First-principles data

Compound & Space group & Functional & Result \\
\hline
InBN2 & P-4m2 & PBEsol & Debye temperature from elastic constants 650.8 K \\
ZrNbVN$_{3}$ & Cm, no. 8 & r²SCAN+SOC & electronic DOS in a window of about ±0.2 eV centered on the Fermi energy 0.535 states/eV per atom \\